Calculated properties

With r2SCAN+U, we obtain for MgCrO2 (space group C2/m) a volume of 10 Å³/atom.